DFT results

The reaction Hf(NMe2)4 → Hf(NMe2)3* + NMe2* (Hf(NMe2)4 = tetrakis(dimethylamido)hafnium) at a full inhibitor layer of butanal (bound by butanal → C4H7O* + ½ H2; 3.8 per nm²) on bare Ru(0001) (1.57 nm² cell) was studied in r2SCAN+rVV10 (remark: the inhibitors move aside, over an unknown barrier), where its Bader partial charge on the reacting Ru atom in the transition-state structure equals 0.17 e, its Bader partial charge on the reacting Hf atom in the transition-state structure equals 2.33 e and its Bader partial charge on the reacting N atom in the transition-state structure equals -1.08 e.